{"formula": "gaseous RuHF2⁺", "case": "triplet, cation of: difluorohydridoruthenium", "xc": "ωB97X-D3(BJ)", "energy of zero-point vibrations [eV]": 0.314}
{"formula": "gaseous SnI2⁺", "case": "doublet, rearranged, cation of: tin diiodide", "xc": "ωB97X-D3(BJ)", "energy of zero-point vibrations [eV]": 0.031}
{"formula": "gaseous Bi(OMe)2⁻", "case": "singlet, anion of: dimethoxobismuth", "xc": "ωB97X-D3(BJ)", "energy of zero-point vibrations [eV]": 2.213}
{"formula": "gaseous NbI4⁺", "case": "singlet, cation of: niobium tetraiodide", "xc": "ωB97X-D3(BJ)", "energy of zero-point vibrations [eV]": 0.094, "ω_min (harmonic) [cm⁻¹]": 57, "max. harmonic vib. freq. [cm⁻¹]": 329}
{"formula": "gaseous Y(NH2)3⁻", "case": "doublet, anion of: triamidoyttrium", "xc": "ωB97X-D3(BJ)", "energy of zero-point vibrations [eV]": 1.900}
{"formula": "gaseous TaMe4⁻", "case": "triplet, anion of: tetramethyltantalum", "xc": "ωB97X-D3(BJ)", "energy of zero-point vibrations [eV]": 3.662}
{"formula": "gaseous Ge(vinyl)2⁺", "case": "doublet, cation of: divinylgermanium", "xc": "ωB97X-D3(BJ)", "energy of zero-point vibrations [eV]": 2.301}
{"formula": "gaseous SiCl(OH)", "case": "name: chloro(hydroxo)silicon", "xc": "ωB97X-D3(BJ)", "energy of zero-point vibrations [eV]": 0.425}